First-principles data

reaction Rh(Cp)* → Rh(cyclo[CCHCHCHCH])* + H* on Rh(111) | optB88-vdW//rev-vdW-DF2 (remark: this method puts whole depositions too far uphill) | reaction energy for separately adsorbed reactants and products: 0.07 eV
first transition state in the aqueous cleavage of the Si-O bond of Si(OSiH3)2(NH2)-OSiH3 (a cluster model of silicon oxynitride) by HF, 3 further explicit waters, etchant at 1 mol/L, associative path; at this point: Si-F forms | ωB97M-V/SMD//B3LYP-D4 | Si-O Wiberg bond order (bond to the leaving group): 0.76 | IAO-derived charge of the silicon center: 1.91 e | q_IAO(leaving O): -1.00 e | forming-bond Si–F Wiberg index: 0.16
the reaction Ni(iPr-dad)2* → Ni(CH3CH(CH3)NCHCNCH(CH3)CH3)(iPr-dad)* + H* on Si-terminated NiSi2(111), iPr-dad: 1,4-diisopropyl-1,4-diazabutadiene | optB88-vdW//rev-vdW-DF2 (remark: this method puts whole depositions too far uphill) | reaction energy for separately adsorbed reactants and products: -2.08 eV
gaseous CaCl, name: calcium monochloride | ωB97X-D3(BJ) | Ca–Cl distance: 2.428 angstrom
isolated I⁰–Os⁰ atom pair, lowest-energy state found, zero impact parameter, as a function of c.m. collision energy | scalar-relativistic CCSD(T) (remark: not checked against measurements; lacks spin-orbit coupling, which matters here) | r_min at 1 eV: 2.010 angstrom | r_min at 3 eV: 1.925 angstrom | r_min at 10 eV: 1.761 angstrom | r_min at 30 eV: 1.548 angstrom | r_min at 100 eV: 1.276 angstrom
O vacancy with 2 N in place of 2 O beside it near the interface of amorphous Al₂O₃ on amorphous InGaZn₄O₇, 0.2 Å into the a-Al₂O₃ from interface 1 | HSE06 (remark: one site in one model; this method missed its lab check) | isotropic N-14 hyperfine coupling constant of the atom with the largest spin density, charge state +4: 29.6 MHz
monoclinic hafnium oxide, Ba dopant on a Hf site (BaHf) | DD-RSH-CAM | r_min(Ba–O), charge state q = +4: 2.37 angstrom | Ba off-site displacement, q = +4: 0.62 angstrom | r_min(Ba–O), charge state q = +3: 2.41 angstrom | Ba off-site displacement, q = +3: 0.43 angstrom | r_min(Ba–O), charge state q = +1: 2.35 angstrom | Ba off-site displacement, q = +1: 0.53 angstrom
rutile TiO2 with 2 Gd for Ti and 1 O vacancy in 12 formula units, lowest arrangement found, stress-free, space group P1, the ideal rutile cell's axes a ≤ b | r²SCAN+rVV10 (remark: not checked against measurements; the rutile cell is partly reconstructed; the rutile cell can't hold a distortion that may lower it; the cell is polar, so this may be a frozen ferroelectric's response; undoped rutile TiO2 comes out much too soft; includes local shifts around the defects) | formal-charge ionic polarization: 12.8 μC/cm2
Ga-Zn-O in the amorphous phase (Ga:Zn at. ratio 1:5), O atom (bonded to 3 Zn; to 4 Zn without the defect; 2.72 Å from the defect) at an O vacancy holding two H (charge +2; as one H on metal and a hydroxyl; the missing O was bonded to 2 Ga and 1 Zn; nearest metals Ga at 1.4 Å, Zn at 1.9 Å, Ga at 2.3 Å, Zn at 3.6 Å and Zn at 3.6 Å) | LAK on r²SCAN geometries (remark: such values missed their lab check; a learned potential made the glass; includes a lasting rearrangement of the glass) | nuclear quadrupole coupling constant C_Q of ¹⁷O: 4.59 MHz
isolated Sb⁰–Ba⁰ atom pair, lowest-energy electronic solution found | scalar-relativistic r²SCAN | HOMO energy at 0.35 Å: -2.96 eV | HOMO energy at 0.4 Å: -3.25 eV | HOMO energy at 0.45 Å: -3.30 eV | HOMO energy at 0.5 Å: -5.70 eV | HOMO energy at 0.6 Å: -5.12 eV | HOMO energy at 0.7 Å: -4.40 eV
tetragonal (P42/nmc) HfO2 with Er on 6.25% of the cation sites and compensating vacancies on 1.56% of the O sites, clamped to the polar phase's (111) plane at +2% biaxial strain, in its own lowest orientation, one quasi-random Hf30Er2O63 cell | HSE06 on r²SCAN+rVV10 geometries (remark: not checked against measurements; the tetragonal cell is distorted, and is tetragonal only on average; 4f levels left out) | calculated VBM–CBM gap (counting any defect levels): 5.94 eV
the gas-phase reaction GaH2(NHtBu) → GaH2 + NHtBu | PBE0-D3(BJ) | length of the Ga-N bond to the dissociating ligand before dissociation: 1.809 angstrom | summed Wiberg-Mayer bond order to the departing ligand: 1.13 | relaxed force constant of the breaking bond: 374 N/m | Q_Bader(L), L = leaving ligand, reactant geometry: -0.52 e | De (frozen fragment geometries): 372 kJ mol⁻¹
amorphous InGaZnO₄ surface at a coverage of 6.9 OH per nm², surface Zn atom (bonded to 3 O, and to O of the adsorbate; 3.4 Å below the adsorbate-free surface's top heavy atom) beside the adsorbed product of the step O-Zr(NEtMe)3* + H2O → O-Zr(NEtMe)2(OH)* + HNEtMe (earlier: Zr(NEtMe)4 binds at O-H and loses NEtMe as HNEtMe), at a coverage of 0.86/nm² | PBEsol ΔSCF on r²SCAN+rVV10 geometries (remark: its lab check passed, but had no case like this; one small patch, and a learned potential made the glass; the surface is metastable, as it has a lower form; the product may have lower forms) | Zn 2p3/2 binding energy shift relative to the substrate peak: 0.03 eV
gaseous COI2, name: diiodooxocarbon | CCSD(T)//ωB97X-D3(BJ) | vertical IP: 9.65 eV | adiabatic ionization energy (AIE): 9.55 eV
a-Al₂O₃ (F coverage: 7.2 nm⁻²), reaction SiMe3(NMe2) → SiMe3* + NMe2* (SiMe3(NMe2) = (dimethylamino)trimethylsilane), cell footprint 1.11 nm² | HSE06-D3(BJ)//r²SCAN+rVV10 (remark: r2SCAN+rVV10 missed its lab check on barriers; one patch of a glass that a learned potential made; the slab has a lower form) | transition-state energy relative to the adsorbed state: 2.18 eV | ETS relative to the separated reactants: 0.26 eV
the reaction Al(N(CH3)2)I* → Al(N(CH3)2)* + I* on Al-terminated Al3Ti(110) | harmonic transition-state theory on optB88-vdW//rev-vdW-DF2 (remark: the same calculation in rev-vdW-DF2 missed its lab check on barriers) | log10(kf/s⁻¹) at 200 °C: 1.8 | log10(kf/s⁻¹) at 300 °C: 3.6 | log10(kf/s⁻¹) at 400 °C: 5.0 | common logarithm of the rate constant of the back reaction in s⁻¹ per site, at 300 °C and unit coverages: 10.3